Calculated properties

[r2SCAN] uklonskovite (NaMg(SO4)F·2H2O): rms displacement at 298 K (O, a) = 0.118 Å, rms displacement at 298 K (O, b) = 0.126 Å, rms displacement at 298 K (O, c) = 0.116 Å, rms displacement at 298 K (F, a) = 0.110 Å, rms displacement at 298 K (F, b) = 0.081 Å, rms displacement at 298 K (F, c) = 0.119 Å
[r2SCAN] LuBiO4 (C2/c, #15): rms displacement at 298 K (O, a) = 0.085 Å, rms displacement at 298 K (O, b) = 0.079 Å, rms displacement at 298 K (O, c) = 0.089 Å
[r2SCAN] Pr2Zn6Ge3 (P-62m, #189): rms displacement at 298 K (Pr, c) = 0.075 Å, rms displacement at 298 K (Pr, perpendicular to c) = 0.079 Å, rms displacement at 298 K (Zn, c) = 0.121 Å, rms displacement at 298 K (Zn, perpendicular to c) = 0.101 Å, rms displacement at 298 K (Ge, c) = 0.077 Å, rms displacement at 298 K (Ge, perpendicular to c) = 0.081 Å
[r2SCAN] KIn(CO3)2 (R-3, #148): rms displacement at 298 K (O, c) = 0.143 Å, rms displacement at 298 K (O, perpendicular to c) = 0.106 Å
[r2SCAN] HfNF (P21/c, #14): rms displacement at 298 K (Hf, a) = 0.059 Å, rms displacement at 298 K (Hf, b) = 0.058 Å, rms displacement at 298 K (Hf, c) = 0.061 Å, rms displacement at 298 K (N, a) = 0.080 Å, rms displacement at 298 K (N, b) = 0.062 Å, rms displacement at 298 K (N, c) = 0.065 Å
[r2SCAN] ortho-II Ba4Y2Cu6O13: rms displacement at 298 K (Ba, a) = 0.079 Å, rms displacement at 298 K (Ba, b) = 0.082 Å, rms displacement at 298 K (Ba, c) = 0.086 Å, rms displacement at 298 K (Y, a) = 0.067 Å, rms displacement at 298 K (Y, b) = 0.066 Å, rms displacement at 298 K (Y, c) = 0.075 Å
[r2SCAN] BaWTeO5F2 (P21/c, #14): rms displacement at 298 K (Ba, a) = 0.125 Å, rms displacement at 298 K (Ba, b) = 0.127 Å, rms displacement at 298 K (Ba, c) = 0.123 Å, rms displacement at 298 K (W, a) = 0.097 Å, rms displacement at 298 K (W, b) = 0.099 Å, rms displacement at 298 K (W, c) = 0.082 Å
[r2SCAN+rVV10] YAgTeSe (P21): rms displacement at 298 K (Te, a) = 0.107 Å, rms displacement at 298 K (Te, b) = 0.107 Å, rms displacement at 298 K (Te, c) = 0.105 Å, rms displacement at 298 K (Se, a) = 0.105 Å, rms displacement at 298 K (Se, b) = 0.107 Å, rms displacement at 298 K (Se, c) = 0.110 Å
[r2SCAN+U] NiV(BO3)2 (P-1, #2): rms displacement at 298 K (B, a) = 0.061 Å, rms displacement at 298 K (B, b) = 0.062 Å, rms displacement at 298 K (B, c) = 0.070 Å, rms displacement at 298 K (O, a) = 0.063 Å, rms displacement at 298 K (O, b) = 0.066 Å, rms displacement at 298 K (O, c) = 0.075 Å
[r2SCAN+rVV10] hexagonal GeSe: rms displacement at 298 K (Ge, c) = 0.180 Å, rms displacement at 298 K (Ge, perpendicular to c) = 0.103 Å, rms displacement at 298 K (Se, c) = 0.180 Å, rms displacement at 298 K (Se, perpendicular to c) = 0.096 Å
[r2SCAN] LuTa3O9 (Pnma, #62): rms displacement at 298 K (Lu, a) = 0.061 Å, rms displacement at 298 K (Lu, b) = 0.067 Å, rms displacement at 298 K (Lu, c) = 0.073 Å, rms displacement at 298 K (Ta, a) = 0.052 Å, rms displacement at 298 K (Ta, b) = 0.055 Å, rms displacement at 298 K (Ta, c) = 0.055 Å
[r2SCAN] HfZrO4 (P-1): rms displacement at 298 K (O, a) = 0.070 Å, rms displacement at 298 K (O, b) = 0.073 Å, rms displacement at 298 K (O, c) = 0.072 Å